DFT results

We ran transition-state theory on optB88-vdW//r²SCAN+rVV10 on the reaction O-H* + Hf(NEtMe)4 → O-Hf(NEtMe)3* + HNEtMe (Hf(NEtMe)4 = tetrakis(ethylmethylamido)hafnium) at a full inhibitor layer of bis(dimethylamino)dimethylsilane (bound by SiMe2(NMe2)2 + H* → SiC4H12N* + C2H7N; 1.7 per nm²) on non-crystalline HfO2 with 6.7 surface OH groups per square nanometer (1.19 nm² surface unit cell, gas-phase pressure of 10 Pa) (remark: not checked against measurements; a surface atom is drawn up, over an unknown barrier; an unconfirmed saddle; one patch of a glass that a learned potential made; with estimated vibrations) and found that its log10 of the rate constant of the reaction from the adsorbed state in s⁻¹ (250 °C) is -5.2, its log10 of the reverse rate constant in s⁻¹ (250 °C) is 3.3 and its log10 of the reaction probability per collision (250 °C) is -14.0.